Computed values

The initial uptake of tricarbonyl(trimethylenemethane)ruthenium after the inhibitor 3-hexyne (100 Pa; a layer with a one-molecule gap in each cell wherever it stays) on bare Co(0001) vs. a-SiO₂ (4.1 OH/nm²) (precursor at 10 Pa) was studied in transition-state theory on r2SCAN+rVV10 (no better than guessing on published processes) (remark: this method missed its lab check on sticking probabilities; first steps on ideal surfaces, not a film's selectivity; one patch of a glass that a learned potential made; the reference surface relaxed to a lower form; the slab has a lower form; this approach missed its lab check on selectivity; uptake on Co(0001) is rough), where its log10 of the Co(0001)/SiO₂ uptake rate ratio at 150 °C equals 1.6.
interstitial H in a non-crystalline In-Ga-Zn mixed oxide (In:Ga:Zn = 1:3:2 by moles of metal) (mean over O sites bonded to 2 In + 2 Zn) was studied in r²SCAN (remark: a learned potential made the glass; not checked against measurements), where its energy relative to the mean O site, charge state +1 equals -0.32 eV.
Within transition-state theory on optB88-vdW//r2SCAN+rVV10, the reaction O-[C5H13O2Si]* + MoO2Cl2 → O-MoOCl2(O[C5H13O2Si])* at a full inhibitor layer of trimethoxy(propyl)silane (bound by Si(nPr)(OMe)3 + H* → SiC5H13O2* + CH4O; 2.8 per nm²) on amorphous SiO₂ surface with an OH density of 4.1 nm⁻² (1.45 nm² cell, gas at 10 Pa) (remark: not checked against measurements; one patch of a glass that a learned potential made; the slab has a lower form; with estimated vibrations) is found to have a log10(k/s⁻¹) from the adsorbed state at 400 °C of 2.5.
Si2Cl6 adsorbed on Si-terminated TiSi(210) (axes b < c < a) was studied in r2SCAN+rVV10//rev-vdW-DF2 (remark: the same calculation in rev-vdW-DF2 missed its lab check), where its ΔE_ads (negative for stable adsorption) equals -0.99 eV and its reaction energy to form it from the gases HCl, SiH₄ and H₂ equals -5.90 eV.